r2SCAN meta-GGA gives a (101)-oriented tetragonal Sr2Cu6As5 surface in I4/mmm (4.1 Å thick film) a surface energy per unit area of 0.79 J/m².
DFT (PBEsol) gives a (010)-oriented monoclinic Cd2P3I surface in C2/c (13.9 Å thick film) a surface energy per unit area of 0.83 J/m².
PET-OMat-S (machine-learned potential) gives a (110)-oriented tetragonal SnS2 surface in I-42d (8.1 Å thick film) a surface energy per unit area of 0.49 J/m².
HSE06 hybrid DFT predicts that a (11-20)-oriented rhombohedral InSbSnS surface in R3m (4.8 Å thick film) (remark: doubtful: it includes the strain energy of another functional's geometry) has a surface energy per unit area of 0.26 J/m².